First-principles data

Formula  Case  Functional  Remark  Reaction energy to the separated products [eV]  Energy of reaction to the adsorbed products (desorption not included) [eV]  E_des of the gaseous product [eV]
otherwise H-covered Ge(001)-(2×1) with an in-plane strain of −3.0%  reaction Cl* + H* → HCl(g) (recombinative desorption) with one atom from each of two neighbouring top atoms that aren't dimerised (GeH-Cl and GeH-H), surface supercell of 2.41 nm²  HSE06-D3(BJ)//r2SCAN+rVV10  not checked against measurements  0.53  0.34  0.19